## monoclinic LaInZnTe3 [P21/m]
DFT (r2SCAN) results
calculated smallest direct gap: 0.958 eV

## monoclinic CsNaMgO2 [C2/c]
DFT (r2SCAN) results
volume: 16.7 Å³/atom

## Ga4P3Sb [Amm2], Bi substituting for Sb, 1 in 4
DFT (PBEsol) results
substitution energy: 0.67 eV

## tetragonal TiPtAu [P4/nmm]
r2SCAN+rVV10 results
volume: 16.0 Å³/atom

## MgCr5S8 [I-4m2]
DFT (r2SCAN) results
density of states within about 0.4 eV of the Fermi level: 0.284 states/eV per atom
spin polarisation near the Fermi level: 100 %
largest spin moment on one atom: 3.455 μB

## RbPO3 [P21/c], (100) surface, 11.9 Å film
hybrid DFT (HSE06) results
calculated smallest direct gap: 6.405 eV

## hexagonal NaICl2 [P63/mmc], I-site Se (Se(I)), 1/8 substitution
vdW-DF2 results
substitution energy: 1.22 eV

## (100) tetragonal MgPdGa surface [I4mm], thickness t = 8.1 Å
hybrid DFT (HSE06) results
remark: doubtful: it includes the strain energy of another functional's geometry
surface energy: 1.28 J/m2